Computed values

rMS-RPBEl gives Co5Ag3 in P3m1 a density of states within about 0.4 eV of the Fermi level of 0.767 states/eV per atom, a spin polarisation near the Fermi level of -62.66 % and a largest spin moment on one atom of 1.978 μB. TM predicts that a Ti-for-Ta substitution in Rh6VTa in P4/mmm (site fraction 1/4) has a density of states within about 0.4 eV of the Fermi level of 0.641 states/eV per atom. r2SCAN-L gives Ti3ZrSe8 in R-3m a density of states within about 0.4 eV of the Fermi level of 0.261 states/eV per atom. N12-SX predicts that an Au-for-Mo substitution in Mo2C in P-31m (doped with 16.7% gold) has a density of states within about 0.4 eV of the Fermi level of 0.348 states/eV per atom. WC gives a Pb-for-Mg substitution in SnTi2Mg in P4/mmm (site fraction 1/8) a density of states within about 0.4 eV of the Fermi level of 1.000 states/eV per atom. r2SCAN predicts that Pd3Pt4Mn in I4/mmm has a density of states within about 0.4 eV of the Fermi level of 1.021 states/eV per atom, a spin polarisation near the Fermi level of 0.92 % and a largest spin moment on one atom of 4.166 μB. rev-vdW-DF2 gives Nb5Se4 in I4/m (remark: doubtful: the average over energy may be far from the value at the Fermi level itself, and can even change the other way) a density of states within about 0.4 eV of the Fermi level of 0.577 states/eV per atom. r2SCAN+SOC predicts that a neutral vacant Se site (site 3 of 3) in WTaSSe3 in P-6m2 (36-atom supercell) has a density of states within about 0.4 eV of the Fermi level of 0.389 states/eV per atom. r2SCAN gives a Co-for-Ge substitution (site 1 of 2) in Pt2Ge in P31m (site fraction 1/9) a density of states within about 0.4 eV of the Fermi level of 0.400 states/eV per atom, a spin polarisation near the Fermi level of -22.93 %, a net spin moment of the cell of 3.247 μB and a largest spin moment on one atom of 2.254 μB. r2SCAN+D3(BJ) predicts that GaAl7Pd8 in Cmmm (middle one of the dopant pairs) has a density of states within about 0.4 eV of the Fermi level of 0.319 states/eV per atom and an interaction energy of the pair (negative for attraction) of 0.001 eV. LDA predicts that neutral antisite Ti on the Mo sublattice in AlMoTiN in P-3m1 (32-atom supercell) has a density of states within about 0.4 eV of the Fermi level of 0.528 states/eV per atom. r2SCAN gives a Pt-for-Si substitution in Hf3Si2 in P4/mbm (site fraction 1/12) a density of states within about 0.4 eV of the Fermi level of 0.651 states/eV per atom. r2SCAN gives a Ti-for-Ca substitution (next to 12 Au and 2 Ca) in BiAu3Ca2 in P6/mmm (site fraction 1/12) (remark: doubtful) a density of states within about 0.4 eV of the Fermi level of 0.327 states/eV per atom and a net spin moment of the cell of 1.198 μB. optB86b-vdW predicts that a neutral Se-on-Te antisite in HfTiSe2Te2 in P-3m1 (54-atom cell) has a density of states within about 0.4 eV of the Fermi level of 0.496 states/eV per atom. r2SCAN+D3(BJ) predicts that SnGa2Ca in Pnma has a density of states within about 0.4 eV of the Fermi level of 0.231 states/eV per atom. r2SCAN+D3(BJ) predicts that a Cl-for-Se substitution (site 3 of 4) in MoWTi2Se8 in Imm2 (site fraction 1/16) has a density of states within about 0.4 eV of the Fermi level of 0.344 states/eV per atom.